Computed values

We ran DFT-PBEsol on ordered S-for-Cu substitution (1 per 16 Cu sites) in Cu in Fm3̄m, cubic (Cu₁₅S, no net charge, symmetry Im-3m, stretched along [110], other stresses zero) and found that its true tensile stress at 10% strain is 4.18 GPa.

We ran DD-PBE0 on HSE06 geometries on a pair made of a vacancy on the O sublattice and Y on the Al site in sapphire (Al₂O₃) (charge +1, spin 1/2, about C1 symmetry, nucleus: Al with 5 O at 1.79 to 1.98 Å, 2.94 Å from the atom with the most spin) and found that its ²⁷Al CQ is 4.44 MHz and its Voronoi atomic spin population ρ is 0.137 electrons.

We ran r2SCAN+rVV10 on the band of the Si-N stretch of NH2 bonded to Si (3 modes per cell) at the reacting site before the step N-H* + Hf(OMe)4 → N-Hf(OMe)3* + MeOH on β-Si₃N₄(0001) (NH₂: 6.0 nm⁻², NH: 6.0 nm⁻²) (slab model with a cell area of 1.5 nm²) (remark: not checked against measurements) and found that its out-of-plane IR intensity per cell is 65 km/mol.

We ran optB88-vdW//rev-vdW-DF2 on HCN(ads) → CH(ads) + N(ads) on Ir(111) at a N precoverage of 3.9 nm⁻² (periodic surface cell of 1.03 square nanometres) (remark: the same calculation in rev-vdW-DF2 missed its lab check on clean surfaces' barriers; the barrier may be too high, as the path starts above the reactants' lowest state; the layer rearranges into a higher form than its reference, and a lower one may exist) and found that its forward activation barrier from the adsorbed reactant is 1.49 eV, its reverse reaction barrier with respect to separately adsorbed products is 1.62 eV and its transition-state destabilisation relative to the clean surface, both energies referenced to the gas (positive = less stable) is 0.79 eV.

When a pair made of N on the O site and Al on the Ti site in anatase TiO₂ in I4₁/amd, tetragonal (charge +1, C1 but nearly Cs symmetry, local vibrational mode: the only one, mainly a stretch of O-N) is calculated with DFT-r2SCAN (remark: its lab check passed, but had no case like this), the change in harmonic vibrational frequency on ¹⁵N labelling of the ¹⁴N atom of the defect is -19.4 cm⁻¹ and the change in harmonic vibrational frequency on ¹⁸O labelling of one ¹⁶O lying 1.34 Å from the N of the defect is -30.9 cm⁻¹.

We ran ωB97X-D3(BJ) on the reactant complex of the gas-phase abstraction ZrCl4 + GeH3 → ZrCl3 + GeH3Cl (doublet) and found that its S_rel (298 K, 1 bar, separated reactants as zero) is -135.5 J/(mol K), its length of the additional Zr-Ge bond between the two reactants is 3.06 Å, its Zr-Ge Mayer bond order (extra bond between the reactants) is 0.34, its overall charge on the first reactant's atoms by Hirshfeld (stockholder) partitioning is -0.11 e and its fragment spin population of reactant 1 is 0.34.

We ran PBEsol on r2SCAN+rVV10 geometries on an M-phase (P21/c) ZrO₂ (001) film with 6 layers of metal ions and vacuum on both sides (p(2×1), clean surfaces, 1 substitutional Ta at Zr sites with 1 N at O sites per 54 Å² cell, dopants in the surface cation layer) (remark: not checked against measurements) and found that its ΔE_sol for host + monoclinic TaON → doped host + monoclinic ZrO₂ is -0.064 eV per Ta and its dopant-induced shift in the vacuum-level step ΔE_vac (dopant side minus far side) is -0.24 eV.

We ran harmonic transition-state theory on optB88-vdW//rev-vdW-DF2 on the splitting of surface-bound SiH₃N(CH₃)₂ into adsorbed SiH₂N(CH₃)₂ and one hydrogen adatom on the silicon-terminated (110) face of Mo₃Si precovered with 16.3 oxygen atoms per square nanometer (periodic surface cell of 1.35 square nanometres) (remark: the same calculation in rev-vdW-DF2 missed its lab check on clean surfaces' barriers; the surface itself rearranges; the layer rearranges into a lower form than its reference; it may split as it lands; counts from the reactant's rearranged layer; the top may be too high, as its layer is in a higher form than the reactant's; the search may have missed a lower arrangement of the layer; may include a further rebuilding of the surface; may be too fast, as any rise to the separated fragments isn't counted) and found that its log10 of the rate constant of the forward reaction in s⁻¹ at 200 °C is 1.3, its log10 of the rate constant of the forward reaction in s⁻¹ at 300 °C is 3.3 and its log10 of the rate constant of the forward reaction in s⁻¹ at 400 °C is 4.8.

We ran DFT-r2SCAN on interstitial oxygen near the interface between amorphous Al₂O₃ and the underlying amorphous InGaZn₄O₇ (z = 6.4 Å into a-InGaZn₄O₇ (z = 0 at interface 2), nearest bonded atoms 3 In at q = 0 and 3 In at q = -2) (remark: one site in one model; a metastable level in HSE06; the glass itself may hold the carrier; the defect moves or rebonds away from this site; its depth differs with its charge; the same calculation in HSE06 missed its lab check) and found that its 0/-1 trap level above the valence band edge of amorphous InGaZn₄O₇ is 1.03 eV.

We ran HSE06 on r2SCAN geometries on a Zn atom (bonded to 6 O; to 5 O without the defect; 3.75 Å from the defect) at interstitial H (charge -1; as a hydroxyl; nearest metals Ga at 2.3 Å, In at 2.6 Å, In at 2.8 Å, In at 2.8 Å and Ga at 3.0 Å) in non-crystalline In–Ga–Zn oxide with [In]:[Ga]:[Zn] = 3:1:2 (remark: such values missed their lab check; a learned potential made the glass; it may ionize in a larger cell; metals trap two of the electrons, and in HSE06 such forms are almost never as stable as charge +1) and found that its C_Q(⁶⁷Zn) is -25.7 MHz.

We ran r2SCAN on PBEsol geometries on gallium atoms randomly occupying aluminum lattice sites in Al in Fm3̄m, cubic (defect-to-lattice-site ratio 25.0:100) (remark: a cell changed shape, which a film might not allow) and found that its approximate relative contribution of aluminum to the PDOS at EF is 52 % and its approximate relative contribution of gallium to the PDOS at EF is 48 %.

We ran DFT-r2SCAN on the H-O pair (interstitial H and O off-centre on a vacant Ni site) in NiAl in Pm-3m (CsCl type structure, 108-site supercell, 2.43 Å apart, sharing no host neighbours, H beside 1 Ni, O beside 4 Al and 1 Ni) and found that its O off-site displacement is 1.16 Å.

We ran PBEsol ΔSCF on r2SCAN+rVV10 geometries on a surface Hf atom (bonded to 5 O, and to O of the adsorbate; 1.1 Å below the adsorbate-free surface's top heavy atom) beside intact adsorbed CF3COOH on bare monoclinic HfO2(-111) (coverage 0.76 per nm²) (remark: its lab check passed, but had no case like this; its calibration, in a metal, may not carry over; at best metastable, as a reacted form is lower; a bond of the surface opens; less sure for a transition metal in a compound) and found that its Hf 4f7/2 binding energy (referenced to the vacuum level of the adsorbate-free surface, calibrated to one measured line) is 21.21 eV.

We ran LC-ωPBE-D3(BJ)/SMD//B3LYP-D4 on the aqueous cleavage of the Ge-O bond of GeF3-OSi(OH)3 (a cluster model of a silicate of Ge) by H2O2 (keeping its O-O bond) (3 further explicit waters, etchant at 1 mol/L, associative path) (remark: this method missed its lab check) and found that its Gibbs free energy change at 25 °C on going from the separated reactants to transition state 4 (breaking of the Ge-O bond) is 10.6 kJ/mol and its Gibbs free energy of the product complex relative to the separated reactants at 25 °C is 2.0 kJ/mol.

We ran DD-RSH-CAM on Nb on the Cd site in ordered Mg₀.₇₅Cd₀.₂₅Te in P4̄3m, cubic (chemically ordered alloy) (remark: spin-orbit coupling matters here, and is left out; less sure for a partly filled d or f shell; a charge may not be stable) and found that its transition level ε(+2/+1) measured from the VBM is 0.29 eV, its transition level ε(+2/+1) measured down from the CBM is 3.07 eV, its transition level ε(0/-1) measured from the VBM is 3.27 eV and its transition level ε(0/-1) measured down from the CBM is 0.09 eV.

We ran harmonic transition-state theory on r2SCAN+rVV10//rev-vdW-DF2 on the decomposition of SiH₄* to SiH₃* + H* over silicon-terminated tetragonal MoSi₂(112) with preadsorbed bromine (6.5 atoms/nm²) (periodic surface cell of 1.24 square nanometres) (remark: the same calculation in rev-vdW-DF2 missed its lab check on clean surfaces' barriers; the surface itself rearranges; the layer has a lower arrangement that the search missed; the layer rearranges into a higher form than its reference, and a lower one may exist) and found that its log10 of the rate constant of the forward reaction in s⁻¹ at 200 °C is 6.2, its log10 of the rate constant of the forward reaction in s⁻¹ at 300 °C is 7.0 and its log10 of the rate constant of the forward reaction in s⁻¹ at 400 °C is 7.7.

We ran r2SCAN+rVV10 on rev-vdW-DF2 geometries on an ordered monolayer of the phosphonic acid C6H7O3P (R-PO(OH)2 → RPO3H* + ½ H2, R = phenyl) on bare W(110) (remark: not checked against measurements; a small difference, which magnifies errors; at one density or more, a ring has leant over, and binds through its carbons; at one density or more, a proton has passed between the heads, so the equation gives their average form) and found that its differential reaction energy per molecule from 3.54 to 4.04 molecules/nm² (negative = favorable) is -5.6 eV and its differential reaction energy per molecule from 4.04 to 4.72 molecules/nm² (negative = favorable) is -3.1 eV.

We ran DFT-PBEsol on Pca2₁ Hf₀.₅Zr₀.₅O₂ with 6.25% Er on cation sites, compensated by vacancies on 1.56% of O sites ((001) thin film, in-plane biaxial strain +2%, one Hf₁₅Zr₁₅Er₂O₆₃ quasirandom supercell, homogeneous ferroelectric switching with the path passing through the tetragonal polymorph) (remark: not checked against measurements; the tetragonal structure is no minimum here, so the path may pass by others) and found that its E_reversed − E_initial (dopants fixed in place) is 12.1 meV per formula unit and its Psp (half the switching charge along c) is 42.9 μC/cm2.

When an O atom (of a hydroxyl; neighbours Zn at 2.02 Å (which has 4 O), Ga at 2.10 Å (5 O), Zn at 2.28 Å (3 O); H at 0.967 Å; 0.97 Å from the defect) at interstitial H (charge -1; as a hydroxyl; nearest metals Zn at 2.3 Å, Zn at 2.5 Å, Ga at 2.6 Å, Ga at 2.6 Å and Zn at 2.7 Å) in non-crystalline In–Ga–Zn oxide with [In]:[Ga]:[Zn] = 1:3:6 is calculated with r2SCAN ΔSCF (remark: a learned potential made the glass; it may ionize in a larger cell; metals trap two of the electrons, and in HSE06 such forms are almost never as stable as charge +1; without the cell's charged background, about 0.2 eV higher per unit of positive charge), the XPS chemical shift ΔEb of the O 1s level relative to its mean in the defect-free film is 0.97 eV.

We ran DFT-r2SCAN on N at an interstitial site in B-Ta₂O₅ (remark: this charge state isn't settled) and found that its net atomic charge of N from Bader analysis, defect charge state +5 is 0.93 e.

When a pair made of Mg on the Al site and Li on the Al site in wurtzite AlN in P6₃mc, hexagonal (charge -1, spin 1, about Cs symmetry, nucleus: Al with 4 N at 1.85 to 1.91 Å, 1.85 Å from the atom with the most spin, mean of 2 alike) is calculated with r2SCAN on HSE06 geometries (remark: the isotropic part lacks core polarization), the isotropic hyperfine parameter a for ²⁷Al is -14.5 MHz and the ²⁷Al anisotropic hyperfine constant b (A∥ = a + 2b) is 0.46 MHz.

We ran B2GP-PLYP-D3(BJ)//ωB97X-D3(BJ) on the gas-phase dissociation Te(tBu)Cl → TeCl + tBu (remark: not checked against measurements) and found that its D_0 is 2.09 eV.

When an O vacancy with added 2 H (charge +2; 0.4 Å into the amorphous Al2O3 from the interface; nearest its centre are H at 0.7 Å, H at 1.4 Å and O at 1.8 Å) in a stack of non-crystalline Al₂O₃ layer over a non-crystalline SiO₂ underlayer is calculated with PBEsol on HSE06 geometries (remark: atoms' shifts narrowly missed their lab check; one small model of the interface; includes a wider rearrangement of the stack), the O 1s ΔBE due to the defect (initial state, single atom, r = 1.8 Å from the defect centre) is 2.29 eV, the Si 2p ΔBE due to the defect (initial state, single atom, r = 2.1 Å from the defect centre) is 1.19 eV, the Si 2p ΔBE due to the defect (initial state, single atom, r = 2.5 Å from the defect centre) is 1.43 eV, the defect-induced ΔEB(O 1s) (initial state, one atom 2.6 Å from the defect center, lower of 2 distinct values there) is 1.23 eV, the initial-state O 1s core-level shift (CLS) in binding energy due to the defect for a single atom at 2.6 Å from its centre (higher in value of 2 inequivalent sites there) is 1.38 eV and the O 1s ΔBE due to the defect (initial state, single atom, r = 2.7 Å from the defect centre) is 1.02 eV.

When gaseous Hdmamp (name: 1-dimethylamino-2-methyl-2-propanol) is calculated with binary-encounter-Bethe (BEB) theory on G0W0 levels//ωB97X-D3(BJ) (remark: not checked against measurements), the Maxwellian-averaged ionization rate coefficient at an electron temperature of 2 eV is 4.4e-16 m³/s, the Maxwellian-averaged ionization rate coefficient at an electron temperature of 3 eV is 3.6e-15 m³/s, the Maxwellian-averaged ionization rate coefficient at an electron temperature of 5 eV is 2.5e-14 m³/s and the Maxwellian-averaged ionization rate coefficient at an electron temperature of 10 eV is 1.4e-13 m³/s.

When H loss from Si₃H₈* to give SiH₃SiH₂SiH₂* and H* on the Si-terminated (210) facet of HfSi (axis convention b < c < a) is calculated with rev-vdW-DF2, the breaking Si-H bond distance at the TS is 2.60 Å, the abs(ν_imag) at the TS, rigid slab is 395 cm⁻¹, the Bader charge on the adsorbate in the transition state (net) is -1.45 e and the ZPE difference between transition state and initial state is -0.06 eV.

We ran DD-RSH-CAM on Mn on the Zr site in Pb₂ZrTiO₆ in R3m, rhombohedral (remark: the carriers may be the host's own; a charge may not be stable; a further charge may be stable; this method missed its lab check) and found that its lowest stable defect charge state is -3 e.

When Pt on the Mo site in MoC in P6̄m2, hexagonal (element-rich limits at μi = μi(pure element) or where a vacancy formation energy reaches zero, other compounds neglected) is calculated with DFT-r2SCAN (remark: not checked against measurements), the heat of solution of bulk platinum at the Mo-rich limit is 2.87 eV and the heat of solution of bulk platinum at the C-rich limit is 2.44 eV.

When an O atom (bonded to 2 In and 2 Zn; 3.12 Å from the defect) at an O vacancy (charge 0; the missing O was bonded to 2 In and 2 Zn; nearest metals In at 1.4 Å, Zn at 1.7 Å, In at 2.6 Å, Zn at 2.7 Å and Zn at 3.0 Å) in indium zinc oxide (amorphous, 1 In per 1 Zn) is calculated with LAK on r2SCAN geometries (remark: such values missed their lab check; a learned potential made the glass; it may ionize in a larger cell), the ¹⁷O quadrupole coupling C_Q (eQV_zz/h) is -1.72 MHz.

When a freestanding 2.95-nm-thick (101̄1)-oriented thin film of Re in P6₃/mmc, hexagonal (28 atomic planes, both surfaces ending in Re 0.35 Å above the adjacent plane as cut) is calculated with RPBE on rescaled r2SCAN geometries (remark: this method missed its lab check on elements' work functions), the electron work function is 4.79 eV.

When the reaction P (adatom) + As (top layer) → P (top layer) + As (adatom) (incorporation of an adatom) on clean InAs(110) surface (1.57 nm² simulation cell) is calculated with RPBE//r2SCAN+rVV10 (remark: not checked against measurements), the incorporation energy (negative if favorable) is -0.04 eV.

When HBr/TaC(100), clean surface (coverage 0.78 per nm², reacted: split into Br (on Ta) and H (on Ta), 1 Br-H bond opened) is calculated with rev-vdW-DF2, the d_min(Br_ads-Ta_surf) is 2.58 Å.

When the gas-phase ligand exchange Co(tmeda)Cl2 + AlI3 → Co(tmeda)ClI + AlClI2 (tmeda: tetramethylethylenediamine) is calculated with collision theory for hard spheres 5 Å across (remark: not checked against measurements; no saddle was found, and the real rate may be far lower), the upper bound on log10(k∞/cm³ molecule⁻¹ s⁻¹) at 100 °C is -9.7, the upper bound on log10(k∞/cm³ molecule⁻¹ s⁻¹) at 200 °C is -9.7, the upper bound on log10(k∞/cm³ molecule⁻¹ s⁻¹) at 300 °C is -9.7 and the upper bound on log10(k∞/cm³ molecule⁻¹ s⁻¹) at 400 °C is -9.6.